Calculated properties

MgIn2O4 (magnesium indate) (Imma) | DFT-r2SCAN | electron mass (along c) 0.25 m_e | electron mass (along b) 0.25 m_e | electron mass (along a) 0.26 m_e
TlSe-type KInS2 (I4/mcm) | DFT-r2SCAN | electron mass (in the ab plane) 0.42 m_e | electron mass (along c) 0.23 m_e